H_i defect in amorphous In-Ga-Zn oxide, cation ratio In:Ga:Zn = 2:1:2, sample #1 (161 atoms), Fermi level at the CBM, relative to ½H$_2$
functional: DD-PBE0
remark: a learned potential made the glass; the activation energy is too high, to judge by measurements
sum of the lowest formation energy and the long-range migration barrier, charge +1: 0.49 eV